At the HSE06 level, neutral H in an interstitial position in CuIrGeS₄ (Imma, No. 74) (supercell of 28 atoms) shows a calculated widest gap in the density of states around E_F of 0.926 eV and a calculated occupied-unoccupied gap of 0.000 eV. According to DD-PBE0, NaGa5S9 (P1) (middle pair) has a calculated widest gap in the density of states around E_F of 2.854 eV and a calculated occupied-unoccupied gap of 2.854 eV. At the r2SCAN+D3(BJ)-ATM level, Ta5WTiC7 (R3m) shows a DOS near E_F (about ±0.4 eV) of 0.315 states/eV per atom. According to PBEsol+DMFT, ScTiTaO₆(100) (P4₂nm, No. 102) (slab thickness = 7.1 Å) has a largest local d moment surviving at long times in the paramagnet of 0.003 μ_B and a maximum short-time (τ = 0) d-shell moment of 1.183 μ_B. At the WC level, V₂PdAgS₄ (P3̄m1, No. 164) shows a DOS near E_F (about ±0.4 eV) of 0.442 states/eV per atom. According to r²SCAN, NaAcPb2S4 (I-4m2) has a reciprocal of the direction-averaged inverse hole effective mass of 0.333 m_0. At the r²SCAN level, the (100) surface of Ca2Ag3In2 (C2/m) (10.2 Å film) shows a γ_surf of 0.7 J/m^2. At the r²SCAN level, SrIrBN(100) (P4/nmm, No. 129) (slab thickness = 5.6 Å) shows a mean nearest-neighbour distance of 1.891 Å, an extent of the slab's atomic coordinates along the surface normal of 3.680 Å and a smallest interatomic separation of 1.341 Å. At the HSE06 level, a neutral vacancy on the Sc sublattice in MgSc₂InN (P4/mmm, No. 123) (30-atom simulation cell, with respect to the elemental phases) (remark: doubtful: it includes the strain energy of another functional's geometry) shows a formation energy of 3.5 eV. According to HSE06, Pt8GaCu7 (P2/m) (far pair) (remark: doubtful: it includes the strain energy of another functional's geometry) has a pair binding energy (negative = bound) of 0.020 eV. At the r²SCAN level, Si substituting for Al in Cs2Al2P2O9 (P-1) (1 in 4) shows a lattice parameter a of 4.938 Å, a cell length b of 7.133 Å, a length of lattice vector c of 8.369 Å, an average distance from the dopant site to its 4 nearest neighbors of 1.634 Å and a per-atom volume change ΔV/V_0 of 4.149 %. At the r²SCAN level, neutral O in an interstitial position in AgIn₄AlSe₈ (P4̄2m, No. 111) (28-atom simulation cell, with respect to the elemental phases) shows a formation energy of -1.1 eV.